1. CdSe5 in Pmn21: DFT (LDA) (remark: doubtful: it includes the strain energy of another functional's geometry) formation energy 0.07 eV/atom
2. Mo3Ni in Pm-3m, #221: MACE-MPA-0 (machine-learned potential) formation energy 0.09 eV/atom
3. Mn2Ag4GaSn in R-3m, #166: PET-OMat-S (machine-learned potential) formation energy 0.12 eV/atom
4. Cs2PdBr3Cl in Amm2, #38: SevenNet-l3i5 (machine-learned potential) formation energy -1.34 eV/atom
5. Hg5Se2Te3 in Cm, #8: DFT-PBE formation energy -0.17 eV/atom
6. GaB2Sb2P in Amm2, #38: DFT (LDA) (remark: doubtful: it includes the strain energy of another functional's geometry) formation energy 0.69 eV/atom
7. Ga2Al2N3Sb in Pm, #6: MACE-MPA-0 (machine-learned potential) formation energy -0.56 eV/atom
8. Re2N in P6_3/mmc, #194: LAK (remark: doubtful: it includes the strain energy of another functional's geometry) formation energy -0.01 eV/atom [observed: Re2N (phase not stated): formation enthalpy 1 kcal/mol (298 K)]
9. ZrSi4CGe4 in R3m, #160: DFT (LDA) formation energy 0.26 eV/atom
10. Ta5NbC3 in Cm: DFT-r2SCAN formation energy -0.71 eV/atom
11. PtCoSi in P3m1, #156: vdW-DF2 (remark: doubtful: it includes the strain energy of another functional's geometry) formation energy -0.15 eV/atom
12. HfTi3Si4 in Pmc21: DFT (LDA) formation energy -0.85 eV/atom